Simulation summary

We ran PBE0-D3(BJ)/SMD//B3LYP-D4 on the Ti-N bond-breaking reaction in wet etching of an oxidized titanium nitride surface (modeled as the cluster TiF3-NHTi(OH)3) by aqueous HCl (via initial addition of the incoming ligand to the metal, 1 M etchant as a preformed complex, 3 added explicit waters) (remark: this method missed its lab check; the change with temperature is unreliable; the metal has fewer neighbors than in many solids, so may react far more easily than its film; the metal may hold too few waters; ωB97M-V's barriers on metals are below measured ones; forms with a further bridge, which can be much lower, were left out) and found that its decadic logarithm of the Eyring–Polanyi rate per bond in s⁻¹ at 80 °C with the pre-formed etchant complex at 1 mol dm⁻³ is 6.8.
When the aqueous oxidation of the Ge-Sn bond of GeF3-SnH3 (a cluster model of GeSn) by HO2⁻ (3 further explicit waters, etchant at 1 mol/L, multistep oxidation) is calculated with PBE0-D3(BJ)/SMD//B3LYP-D4 (remark: this method missed its lab check; the change with temperature is unreliable; another path, with a much lower barrier, may be taken instead; a lower path may exist), the log10 k (Eyring, per bond, k in s⁻¹, 80 °C, 1 M etchant) is 3.0.
When the wet-etch step in which HBr in water breaks the Zn-S bond of the ZnS cluster model Zn(OH)(H2O)2-SH (reactants plus 3 explicit H2O, preformed etchant complex conc. 1 M, direct non-adduct route) is calculated with r²SCAN-D4/SMD//B3LYP-D4 (remark: this method missed its lab check; the change with temperature is unreliable; the metal has fewer neighbors than in many solids, so may react far more easily than its film; the metal may hold too few waters; ωB97M-V's barriers on metals are below measured ones), the decadic logarithm of the Eyring–Polanyi rate per bond in s⁻¹ at 80 °C with the pre-formed etchant complex at 1 mol dm⁻³ is 3.7.
We ran LC-ωPBE-D3(BJ)/SMD//B3LYP-D4 on the aqueous cleavage of the Ga-O bond of Ga(OH)2(H2O)-OIn(OH)2(H2O) (a cluster model of an oxide of In, Ga, Zn or Sn, such as IGZO or ITO) by HF2⁻ (1 M etchant, 3 more waters treated explicitly, bond from the metal to the incoming group forms first) (remark: this method missed its lab check; the change with temperature is unreliable; rough, as its top isn't a saddle; the metal has fewer neighbors than in many solids, so may react far more easily than its film; the metal may hold too few waters; ωB97M-V's barriers on metals are below measured ones; forms with a further bridge, which can be much lower, were left out) and found that its log10 k (Eyring, per bond, k in s⁻¹, 80 °C, 1 M etchant) is 8.5.
We ran ωB97M-V/C-PCM//B3LYP-D4 on the aqueous cleavage of the Hf-O bond of Hf(OH)F2-OHf(OH)3 (a cluster model of HfO2) by H2O2 (keeping its O-O bond) (3 further explicit waters, etchant at 1 mol/L, a path on which the metal first binds the new group) (remark: this method missed its lab check; the change with temperature is unreliable; the metal has fewer neighbors than in many solids, so may react far more easily than its film; the metal may hold too few waters; ωB97M-V's barriers on metals are below measured ones; forms with a further bridge, which can be much lower, were left out) and found that its log10 k (Eyring, per bond, k in s⁻¹, 80 °C, 1 M etchant) is 1.8.
When the aqueous cleavage of the Si-O bond of Si-OH at a bridgehead of the cage Si(OSiH2O)3SiH (a cluster model of SiO2) by H3PO4 (1 M etchant, 3 more waters treated explicitly, associative channel) is calculated with ωB97M-V/C-PCM//B3LYP-D4 (remark: this method missed its lab check; the change with temperature is unreliable), the log10 k (Eyring, per bond, k in s⁻¹, 80 °C, 1 M etchant) is 1.5 and the log10 k (Eyring, per bond, k in s⁻¹, 160 °C, 1 M etchant) is 1.5.
When the aqueous oxidation of the Si-Ge bond of Si(GeH3)(OH)F-GeH3 (a cluster model of SiGe) by peracetic acid (3 further explicit waters, etchant at 1 mol/L, multistep oxidation) is calculated with PBE0-D3(BJ)/SMD//B3LYP-D4 (remark: this method missed its lab check; the change with temperature is unreliable; ωB97M-V's barriers for Ge and SiGe are far above those from measured etch rates), the log10 k (Eyring, per bond, k in s⁻¹, 80 °C, 1 M etchant) is 3.1.
We ran LC-ωPBE-D3(BJ)/SMD//B3LYP-D4 on aqueous hydrolysis of the Si–O bond in the Zr silicate model cluster Si(OH)3-OZr(OH)3 with the assistance of H3PO4 (1 M etchant, 3 more waters treated explicitly, associative channel) (remark: this method missed its lab check; the metal has fewer neighbors than in many solids, so may react far more easily than its film; the metal may hold too few waters; forms with a further bridge, which can be much lower, were left out) and found that its log10 k (Eyring, per bond, k in s⁻¹, 25 °C, 1 M etchant) is -1.4.
We ran r²SCAN-D4/SMD//B3LYP-D4 on the aqueous cleavage of the Si-O bond of Si(OH)3-OGe(OH)3 (a cluster model of SiGe's oxide) by HF2⁻ with NH4⁺ (reactants plus 3 explicit H2O, preformed etchant complex conc. 1 M, associative mechanism) (remark: this method missed its lab check; the change with temperature is unreliable) and found that its decadic logarithm of the Eyring–Polanyi rate per bond in s⁻¹ at 80 °C with the pre-formed etchant complex at 1 mol dm⁻³ is 5.6.
When the aqueous cleavage of the Si-C bond of SiF3-CH=CH2 (a cluster model of a low-k film, as made or after a plasma) by HF (1 M etchant, 3 more waters treated explicitly, associative channel) is calculated with LC-ωPBE-D3(BJ)/SMD//B3LYP-D4 (remark: this method missed its lab check; the change with temperature is unreliable), the log10 k (Eyring, per bond, k in s⁻¹, 80 °C, 1 M etchant) is -4.6.
We ran r²SCAN-D4/SMD//B3LYP-D4 on the aqueous oxidation of the Si-Ge bond of SiH3-GeH3 (a cluster model of SiGe) by H2O2 with HF (3 further explicit waters, etchant at 1 mol/L, its parts already together, multistep oxidation) (remark: this method missed its lab check; the change with temperature is unreliable; ωB97M-V's barriers for Ge and SiGe are far above those from measured etch rates) and found that its decadic logarithm of the Eyring–Polanyi rate per bond in s⁻¹ at 80 °C with the pre-formed etchant complex at 1 mol dm⁻³ is -1.9.
When Si–O bond cleavage in water of the SiON model cluster Si(NH2)2(OH)–OSiH3 by HF2⁻ accompanied by NH4⁺ (reactants plus 3 explicit H2O, preformed etchant complex conc. 1 M, associative mechanism) is calculated with ωB97M-V/C-PCM//B3LYP-D4 (remark: this method missed its lab check; the change with temperature is unreliable; probably overstates the barrier, as another protonated group would leave first), the decadic logarithm of the Eyring–Polanyi rate per bond in s⁻¹ at 80 °C with the pre-formed etchant complex at 1 mol dm⁻³ is -0.4.
When the aqueous cleavage of the Hf-O bond of Hf(OH)3-OHf(OH)3 (a cluster model of HfO2) by HF2⁻ (3 further explicit waters, etchant at 1 mol/L, a path on which the metal first binds the new group) is calculated with LC-ωPBE-D3(BJ)/SMD//B3LYP-D4 (remark: this method missed its lab check; the change with temperature is unreliable; the metal has fewer neighbors than in many solids, so may react far more easily than its film; the metal may hold too few waters; ωB97M-V's barriers on metals are below measured ones; forms with a further bridge, which can be much lower, were left out), the log10 k (Eyring, per bond, k in s⁻¹, 80 °C, 1 M etchant) is 3.6.
When the aqueous cleavage of the In-O bond of In(OH)2(H2O)-OIn(OH)2(H2O) (a cluster model of In2O3) by water (helped by NH3) (3 further explicit waters, etchant at 1 mol/L, hydrolysis) is calculated with ωB97M-V/C-PCM//B3LYP-D4 (remark: this method missed its lab check; the change with temperature is unreliable; rough, as its top isn't a saddle; the metal has fewer neighbors than in many solids, so may react far more easily than its film; the metal may hold too few waters; ωB97M-V's barriers on metals are below measured ones; forms with a further bridge, which can be much lower, were left out), the log10 k (Eyring, per bond, k in s⁻¹, 80 °C, 1 M etchant) is 6.1.
We ran r²SCAN-D4/SMD//B3LYP-D4 on cleavage of the SiHF-Si back bond (the Si-Si bond) by aqueous OH⁻ and N(CH3)4⁺ on an edge of a ten-atom Si cluster capped with H, representing a Si(100) face (reactants plus 3 explicit H2O, preformed etchant complex conc. 1 M, associative mechanism) (remark: this method missed its lab check; the change with temperature is unreliable; rough, as its top isn't a saddle) and found that its decadic logarithm of the Eyring–Polanyi rate per bond in s⁻¹ at 80 °C with the pre-formed etchant complex at 1 mol dm⁻³ is 7.2.
We ran LC-ωPBE-D3(BJ)/SMD//B3LYP-D4 on Si-Ge bond breaking by H2O in the water-solvated Si(OH)3-Ge(GeH3)3 cluster model of SiGe (pure water, 3 explicit water molecules added, via the associative pathway) (remark: this method missed its lab check; the change with temperature is unreliable; ωB97M-V's barriers for Ge and SiGe are far above those from measured etch rates) and found that its lg(k/s⁻¹) per bond from Eyring theory in pure H2O at 80 °C is -1.2 and its lg(k/s⁻¹) per bond from Eyring theory in pure H2O at 160 °C is -0.3.
We ran PBE0-D3(BJ)/SMD//B3LYP-D4 on aqueous ring-opening hydrolysis of Si(NH2)2NH(SiH2NH)3 (a cluster representing silicon nitride) via H3PO4-assisted Si–N cleavage at Si(NH2)2-NH (1 M etchant, 3 more waters treated explicitly, associative channel) (remark: this method missed its lab check; the change with temperature is unreliable; probably overstates the barrier, as another protonated group would leave first; another path, with a much lower barrier, may be taken instead; ωB97M-V's Si-N barriers are far below those from measured etch rates) and found that its log10 k (Eyring, per bond, k in s⁻¹, 80 °C, 1 M etchant) is 3.7 and its log10 k (Eyring, per bond, k in s⁻¹, 160 °C, 1 M etchant) is 5.3.
We ran PBE0-D3(BJ)/SMD//B3LYP-D4 on the aqueous cleavage of the Si-Si bond of Si(OH)3-SiH2BH3⁻ (a cluster model of boron-doped silicon) by HF2⁻ (1 M etchant, 3 more waters treated explicitly, associative channel) (remark: this method missed its lab check; the change with temperature is unreliable; continuum solvation is poor at so high a charge) and found that its log10 k (Eyring, per bond, k in s⁻¹, 80 °C, 1 M etchant) is -7.1.
When aqueous Si-N scission of Si(NHSiH3)F2-NHSiH3 (SiN cluster model) by 2 HF (reactants plus 3 explicit H2O, preformed etchant complex conc. 1 M, associative mechanism) is calculated with PBE0-D3(BJ)/SMD//B3LYP-D4 (remark: this method missed its lab check; the change with temperature is unreliable; ωB97M-V's Si-N barriers are far below those from measured etch rates), the decadic logarithm of the Eyring–Polanyi rate per bond in s⁻¹ at 80 °C with the pre-formed etchant complex at 1 mol dm⁻³ is 4.6.
When the attack of HF2⁻(aq) that breaks the Ga–O bond of Ga(OH)2(H2O)-OSi(OH)3 (a cluster representing gallium silicate) (1 M etchant, 3 more waters treated explicitly, bond from the metal to the incoming group forms first) is calculated with ωB97M-V/SMD//B3LYP-D4 (remark: this method missed its lab check; the change with temperature is unreliable; the metal has fewer neighbors than in many solids, so may react far more easily than its film; the metal may hold too few waters; ωB97M-V's barriers on metals are below measured ones; forms with a further bridge, which can be much lower, were left out), the log10 k (Eyring, per bond, k in s⁻¹, 80 °C, 1 M etchant) is 7.8.
When the aqueous oxidation of the Si-Si bond of SiH2(OH)-SiH3 (a cluster model of silicon) by H2O2 with F⁻ (3 further explicit waters, etchant at 1 mol/L, its parts already together, multistep oxidation) is calculated with DLPNO-CCSD(T)/CBS//B3LYP-D4 plus ωB97M-V/SMD solvation (remark: this method missed its lab check; the change with temperature is unreliable), the decadic logarithm of the Eyring–Polanyi rate per bond in s⁻¹ at 80 °C with the pre-formed etchant complex at 1 mol dm⁻³ is 2.9.
We ran ωB97M-V/C-PCM//B3LYP-D4 on aqueous etching of the Ge-O bond in a Ge(GeH3)2(OH)-OGeH3 cluster modelling native germanium oxide by anionic OH⁻ (1 M etchant, 3 more waters treated explicitly, associative channel) (remark: this method missed its lab check; the change with temperature is unreliable) and found that its log10 k (Eyring, per bond, k in s⁻¹, 80 °C, 1 M etchant) is 6.2.
When the breaking of the Si-N bond of Si(SiH3)2(NH2)-NHSiH3 by OH⁻ in water (silicon-rich nitride cluster model) (1 M etchant, 3 more waters treated explicitly, associative channel) is calculated with LC-ωPBE-D3(BJ)/SMD//B3LYP-D4 (remark: this method missed its lab check; the change with temperature is unreliable; ωB97M-V's Si-N barriers are far below those from measured etch rates), the log10 k (Eyring, per bond, k in s⁻¹, 80 °C, 1 M etchant) is 1.4.
We ran PBE0-D3(BJ)/SMD//B3LYP-D4 on Si-Si oxidation in SiH(OH)2-SiH3 (Si cluster model) by aqueous H2O2 + HF (3 extra explicit H2O, preassociated etchant at 1 mol/L, multistep oxidation) (remark: this method missed its lab check; the change with temperature is unreliable) and found that its decadic logarithm of the Eyring–Polanyi rate per bond in s⁻¹ at 80 °C with the pre-formed etchant complex at 1 mol dm⁻³ is 0.4.
We ran ωB97M-V/C-PCM//B3LYP-D4 on H3O⁺-mediated Si–N bond hydrolysis in SiF3–NHCH3 (SiCN cluster model) in aqueous solution (1 M etchant, 3 more waters treated explicitly, associative channel) (remark: this method missed its lab check; the change with temperature is unreliable; probably too high, as the hydronium must stay beside the bond; ωB97M-V's Si-N barriers are far below those from measured etch rates) and found that its log10 k (Eyring, per bond, k in s⁻¹, 80 °C, 1 M etchant) is 2.9 and its log10 k (Eyring, per bond, k in s⁻¹, 160 °C, 1 M etchant) is 4.6.
When the aqueous cleavage of the Si-C bond of SiF3-CH=CH2 (a cluster model of a low-k film, as made or after a plasma) by water (pure water, 3 explicit water molecules added, via the associative pathway) is calculated with PBE0-D3(BJ)/SMD//B3LYP-D4 (remark: this method missed its lab check; the change with temperature is unreliable), the lg(k/s⁻¹) per bond from Eyring theory in pure H2O at 80 °C is -4.7 and the lg(k/s⁻¹) per bond from Eyring theory in pure H2O at 160 °C is -3.0.
We ran LC-ωPBE-D3(BJ)/SMD//B3LYP-D4 on Si(CH3)2(OH)–OSi(OH)3 + F⁻(aq) (Si–O cleavage, low-k OSG cluster model) (1 M etchant, 3 more waters treated explicitly, associative channel) (remark: this method missed its lab check; the change with temperature is unreliable) and found that its log10 k (Eyring, per bond, k in s⁻¹, 80 °C, 1 M etchant) is -1.4.
When Si-Ge bond breaking by H2O in the water-solvated Si(GeH3)(OH)2-GeH3 cluster model of SiGe (pure water, 2 explicit water molecules added, via the associative pathway) is calculated with LC-ωPBE-D3(BJ)/SMD//B3LYP-D4 (remark: this method missed its lab check; the change with temperature is unreliable; ωB97M-V's barriers for Ge and SiGe are far above those from measured etch rates), the lg(k/s⁻¹) per bond from Eyring theory in pure H2O at 80 °C is -1.9 and the lg(k/s⁻¹) per bond from Eyring theory in pure H2O at 160 °C is -0.6.
When breaking of the Si-O bond of Si(OH)3-OH by the OH⁻ anion in aqueous medium (no extra explicit H2O, [etchant] = 1 M, associative mechanism) is calculated with PBE0-D3(BJ)/SMD//B3LYP-D4 (remark: this method missed its lab check; the change with temperature is unreliable; with so few waters the barrier may be far off), the log10 k (Eyring, per bond, k in s⁻¹, 80 °C, 1 M etchant) is 3.7.
When OH⁻-mediated Si–O bond scission in the SiO2 model cluster Si(OH)F2-OSiH3 in water (1 extra explicit H2O, 1 M etchant, associative mechanism) is calculated with DLPNO-CCSD(T)/CBS//B3LYP-D4 plus ωB97M-V/SMD solvation (remark: this method missed its lab check; the change with temperature is unreliable; with so few waters the barrier may be far off), the log10 k (Eyring, per bond, k in s⁻¹, 80 °C, 1 M etchant) is 2.4.
When Si–N bond cleavage by aqueous OH⁻ in the silicon nitride cluster model SiF3-NHSiH3 (no extra explicit H2O, [etchant] = 1 M, associative mechanism) is calculated with DLPNO-CCSD(T)/CBS//B3LYP-D4 plus ωB97M-V/SMD solvation (remark: this method missed its lab check; the change with temperature is unreliable; with so few waters the barrier may be far off; ωB97M-V's Si-N barriers are far below those from measured etch rates), the log10 k (Eyring, per bond, k in s⁻¹, 80 °C, 1 M etchant) is -4.8.
When the aqueous cleavage of the In-O bond of In(OH)2(H2O)-OSn(OH)3 (a cluster model of an oxide of In, Ga, Zn or Sn, such as IGZO or ITO) by H3PO4 (3 further explicit waters, etchant at 1 mol/L, a path on which the metal first binds the new group) is calculated with LC-ωPBE-D3(BJ)/SMD//B3LYP-D4 (remark: this method missed its lab check; the metal has fewer neighbors than in many solids, so may react far more easily than its film; the metal may hold too few waters; ωB97M-V's barriers on metals are below measured ones; forms with a further bridge, which can be much lower, were left out), the log10 k (Eyring, per bond, k in s⁻¹, 25 °C, 1 M etchant) is 5.5.